PET-OMAD-S (machine-learned potential) gives AlAg (P4/mmm, no. 123) a ΔH_mix from the Fm-3m end members Al and Ag of -60.28 meV per atom.